Calculated properties

- CoFe, (110) film, about 8 Å thick, with Pt for the outermost Fe: WC magnetic moment per atom 1.67 μ_B/atom
- WVO4 (Cmmm), (010) surface, 13.7 Å film: DFT (PBE) magnetic moment per atom 0.37 μ_B/atom
- L12 MnNi3 (Pm-3m), (111) surface, 6.2 Å film: DFT (PBE) magnetic moment per atom 1.36 μ_B/atom
- Fe₃CoPtNi (#156), (112̄0) face, 4.0 Å thin film: DFT-LDA (remark: doubtful) magnetic moment per atom 1.92 μ_B/atom
- Ag2CeYSe4 (C2/m), (100) surface, 18.5 Å film: PBE0 magnetic moment per atom 0.12 μ_B/atom
- Zr₄CrN₅ (#71), (010) face, 9.0 Å thin film: hybrid DFT (HSE06) magnetic moment per atom 0.31 μ_B/atom
- SrNiO2 (Cmcm), (001) surface, 3.7 Å film: DFT (PBEsol) magnetic moment per atom 0.25 μ_B/atom
- RhCo₂Pt₃ (#123): DFT-LDA magnetic moment per atom 0.77 μ_B/atom
- FeNiB₂ (#38), (010) face, 8.7 Å thin film: DFT (PBE) magnetic moment per atom 0.34 μ_B/atom
- NiCu (#12), (110) face, 7.1 Å thin film: DFT (r2SCAN) magnetic moment per atom 0.28 μ_B/atom
- L10 NiPt (#123), (101) face, 4.3 Å thin film: DFT (PBE) magnetic moment per atom 0.59 μ_B/atom
- Ru₃HgC (#166): MS2 magnetic moment per atom 0.37 μ_B/atom